First-principles data

[DFT-PBEsol] (112̄0)-oriented rhombohedral Ti₃TaC₂N₂ surface (space group R3̄m), film thickness 7.6 Å: work function = 3.63 eV
[PET-OMat-S (machine-learned potential)] CdHg3Se4 (space group I-42m): elastic constant C44 = 21.82 GPa, Poisson's ratio (Hill average) = 0.341, longitudinal speed of sound in a polycrystal = 2.953 km/s, transverse speed of sound in a polycrystal = 1.450 km/s, elastic Debye temperature = 155.0 K
[DFT-r2SCAN] (100)-oriented monoclinic MgGaAs surface (space group C2), film thickness 7.4 Å: ionization potential = 4.57 eV
[DFT-PBEsol] TiVO4 (space group I41md), (100) surface, 9.7 Å film: density of states within about 0.2 eV of the Fermi level = 0.268 states/eV per atom, spin polarisation near the Fermi level = 94.49 %, largest spin moment on one atom = 1.322 μB
[DFT-HSE06] orthorhombic Sr₃As₂ (tristrontium diarsenide) (space group Immm), (010) face, film thickness 11.9 Å: ionization potential = 3.34 eV
[HSEsol] monoclinic ScInS₃ (space group P2₁/m), freestanding sheet, 1-layer-thick film: mean electron effective mass = 0.63 electron masses
[r2SCAN+rVV10] Sc2CrF8 (space group C2/m), (110) surface, 5.1 Å film: net magnetic moment = 0.36 μB per atom
[HSEsol] triclinic Sn₃PtS₄Se₄ (space group P1), v_{Se}× (site 1 of 4), supercell size: 24 atoms: theoretical widest gap near the Fermi level = 1.182 eV, theoretical gap between filled and empty levels = 1.182 eV
[DFT-HSE06] orthorhombic BaSrCa₆Se₈ (space group Imm2): mean distance from Sr to its 6 nearest neighbours = 3.080 Å
[HSE12+SOC] (010)-oriented orthorhombic Ag₃AuS₂ surface (space group Ibam), film thickness 6.3 Å: theoretical band gap = 2.95 eV
[BEEF-vdW] monoclinic NbSn₃S₈ (space group C2/m) (remark: doubtful: it includes the strain energy of another functional's geometry): formation energy = -0.54 eV per atom
[HSE06+D3(BJ)] hexagonal InGaSeTe (space group P6₃mc): theoretical widest gap near the Fermi level = 1.174 eV, theoretical gap between filled and empty levels = 1.174 eV
[EAM (force field)] Pt2Au (space group I4/mmm), (100) surface, 4.2 Å film: surface energy = 1.18 J/m²
[DFT-r2SCAN] (112̄0)-oriented rhombohedral CdIn₄As₄Se surface (space group R3m), film thickness 8.6 Å: surface energy = 0.52 J/m²
[DFT-r2SCAN] Ba6PtS5 (space group C2/m), P substituting for S (site 3 of 3), 1 in 15: substitution energy = 3.44 eV
[r2SCAN+D3(BJ)-ATM] (100)-oriented tetragonal VRu₄Ge₃ surface (space group I4/mmm), film thickness 10.6 Å: net magnetic moment = 0.00 μB per atom
[r2SCAN+D3(BJ)] monoclinic TaSn₂SSe₅ (space group Cm), Fᵢ×, supercell size: 27 atoms: largest shift of a host atom = 1.752 Å
[DFT-PBEsol] rock-salt scandium monosulphide (space group Fm3̄m), Cr_{Sc}, substituted fraction x = 1/16 (remark: doubtful: two programs disagree under PBEsol): substitution energy = 3.25 eV
[DFT-r2SCAN] trigonal TaNb₄VC₃ (space group P3m1): density of states within about 0.4 eV of the Fermi level = 0.415 states/eV per atom
[DFT-r2SCAN] Ir₆NiGa₅, (001)-oriented film, t_film ≈ 13 Å, surface ∥ parent {110}_cubic, outermost Ga → Al: density of states within about 0.2 eV of the Fermi level = 0.423 states/eV per atom, spin polarisation near the Fermi level = -22.98 %, largest spin moment on one atom = 1.038 μB
[LAK] monoclinic K₂TeS₃ (potassium trithiotellurite) (space group P2₁/c) (remark: doubtful: it includes the strain energy of another functional's geometry): formation energy = -0.96 eV per atom
[DFT-r2SCAN] rhombohedral KPtF₆ (potassium hexafluoroplatinate(V)) (space group R3̄m), (112̄0) face, film thickness 7.6 Å: density of states within about 0.2 eV of the Fermi level = 1.591 states/eV per atom
[SOGGA] orthorhombic CoNi₃Cu₂Al₆ (space group Amm2), Ga_{Al} (next to 6 Al, 2 Cu and 6 Ni), substituted fraction x = 1/12: density of states within about 0.4 eV of the Fermi level = 0.393 states/eV per atom
[HISS] tetragonal Ca₂Au₄AgGa₃ (space group P4̄m2), Gaᵢ×, supercell size: 30 atoms: density of states within about 0.4 eV of the Fermi level = 0.309 states/eV per atom